Calculated properties

[r²SCAN+rVV10] RbCaBr₃ [No. 62]: bulk modulus = 22.2 GPa
[DFT-r2SCAN] Sr2Si5N8 [Pmn21]: bulk modulus = 169 GPa
[DFT-r2SCAN] MgZr₂Zn₃ [No. 123]: bulk modulus = 81.2 GPa
[DFT-r2SCAN] SnB5O7F3 [Cmc21]: bulk modulus = 37.0 GPa
[DFT-r2SCAN] La₅RhGe₂ [No. 55]: bulk modulus = 48.9 GPa
[DFT-r2SCAN] Ca₃Ni₆Si₂ [No. 229]: bulk modulus = 105 GPa
[DFT-r2SCAN] HfAu₂ [No. 139]: bulk modulus = 168 GPa
[DFT-r2SCAN] LaZnF5 [C2/c]: bulk modulus = 80.9 GPa